Calculated properties

Sc2Ni4AlSi3 (P-4m2)
functional: r2SCAN
scandium 3d density of states at the Fermi energy per eV per scandium atom: 0.75
nickel 3d density of states at the Fermi energy per eV per nickel atom: 0.57
aluminum 3p density of states at the Fermi energy per eV per aluminum atom: 0.29
silicon 3p density of states at the Fermi energy per eV per silicon atom: 0.34

Ca(HF2)F (#64)
functional: r²SCAN shifted to the HSE06 gap
n(0): 1.45
electronic dielectric constant: 2.10
RI at 589 nm: 1.46
static electronic birefringence: 0.072
birefringence at a wavelength of 589 nm: 0.074
V-number: 110

LiSrMgSn2 (#119)
functional: r2SCAN
real part of the dielectric function at 633 nm: 4.4
optical dielectric constant (imaginary part, 633 nm): 20

Sc6Co5Ru (#71)
functional: r2SCAN
remark: metallic, and in good metals electrons carry most of the heat
K/μ: 1.54
speed of longitudinal sound waves: 5.75 km/s
shear-wave speed c_s: 3.39 km/s
mean sound velocity v_m: 3.76 km/s
Θ_D: 448 K
amorphous limit of the lattice thermal conductivity: 1.1 W/m·K